| formula | space group | system | theory | remark | E_vac − E_VBM [eV] | expt. |
|---|---|---|---|---|---|---|
| CuLaS2 | P21/c, no. 14 | (11-1) face | DFT (r2SCAN) | - | 4.88 | - |
| Ga2MgTe4 | Pc, no. 7 | (010) face | DFT (r2SCAN) | - | 5.49 | - |
| CuGa2LiO4 | P-3m1, no. 164 | (01-12) face | DFT (r2SCAN) | - | 4.54 | - |
| AgO5SbSi | C2/c, no. 15 | (100) face | DFT (r2SCAN) | - | 5.84 | - |
| BiISe2Sr4 | I4/mmm, no. 139 | (100) face | DFT (r2SCAN) | - | 3.70 | - |
| H6IrLaSrTe | P2/m, no. 10 | (110) face | DFT (r2SCAN) | - | 5.24 | - |
| AlNaS2 | R-3m, no. 166 | (10-14) face | r2SCAN+rVV10 | - | 5.59 | - |
| NdBO3 | Pnma | (011) surface | DFT (r2SCAN) | 4f levels left out | 5.72 | - |
| ordered CdSiAs0.5P1.5 | C2, no. 5 | (30-1) face | DFT (r2SCAN) | - | 5.43 | - |
| ZnHPTeO6 | P21 | (001) surface | r2SCAN+rVV10 | - | 6.59 | - |
| MgBeSe2 | I-42d | (102) surface | DFT (r2SCAN) | - | 6.33 | - |
| AcCsO2 | P4/nmm, no. 129 | (102) face | r2SCAN+rVV10 | - | 2.24 | - |
| N24Ta7Zr9 | R-3, no. 148 | (40-41) face | DFT (r2SCAN) | - | 5.43 | - |
| BaScTe4Y | Pnma, no. 62 | (100) face | DFT (r2SCAN) | - | 4.48 | - |
| Rh2Sn3S3 | R-3 | (10-11) surface | r2SCAN+rVV10 | - | 4.73 | - |
| F2O2W | Cmcm, no. 63 | (001) face | r2SCAN+rVV10 | - | 9.08 | - |
| AlF6Pd | P-1, no. 2 | (101) face | DFT (r2SCAN) | - | 9.03 | - |
| cinnabar-type HgSe | P3221 | (10-10) surface | r2SCAN+rVV10 | - | 5.68 | HgSe (F-43m): ionisation energy 5.8 eV (photoelectric threshold) |
| AlH3Mo3N8OSi2 | P3m1, no. 156 | (11-20) face | r2SCAN+D4 | - | 4.04 | - |
| AgF2NbO2 | Cmmm, no. 65 | (010) face | DFT (r2SCAN) | - | 7.25 | - |
| ordered Mg0.5Cd0.5S | Pna21, no. 33 | (120) face | DFT (r2SCAN) | - | 6.47 | - |
| LiMoIn26P26 | F-43m | (110) surface | r2SCAN+rVV10 | - | 5.24 | - |
| CaTa2O4 | P-6m2 | (0001) surface | DFT (r2SCAN) | - | 2.40 | - |
| LaO12Y7 | C2/c, no. 15 | (011) face | DFT (r2SCAN) | - | 5.51 | - |
| Y3CuSnS7 | P63 | (10-10) surface | DFT (r2SCAN) | - | 5.81 | - |
| pyrite-type MgSe2 | Pa-3 | (100) surface | DFT (r2SCAN) | - | 5.67 | - |
| Ga3Li3N4 | I-42m, no. 121 | (110) face | DFT (r2SCAN) | - | 3.97 | - |
| BBiO3 | R-3c, no. 167 | (10-14) face | DFT (r2SCAN) | - | 5.86 | - |
| Cd21PtSe22 | P-1, no. 2 | (001) face | DFT (r2SCAN) | - | 5.36 | - |
| Ba2GaO6Ta | P63mc, no. 186 | (10-10) face | DFT (r2SCAN) | - | 5.25 | - |
| AgF6Ta | P42/mcm, no. 132 | (102) face | DFT (r2SCAN) | - | 8.01 | - |
| B3O6Y | Cccm, no. 66 | (010) face | r2SCAN+rVV10 | - | 7.38 | - |